Calculated properties

We ran DFT-r2SCAN on Sr4Re7O28Cl in P1 (no spin) and found that its atomic volume is 19.2 Å3/atom.